Formula  Symmetry  Theory  Yttrium 4d occupation number per atom  Phosphorus 3p occupation number per atom  P 3p-band center vs. EF (occupied states) [eV]  Selenium 4p occupation number per atom  Se 4p-band center vs. EF (occupied states) [eV]
Y6PSe5  C2/m  DFT-r2SCAN  2.2  3.8  -3.75  4.6  -5.05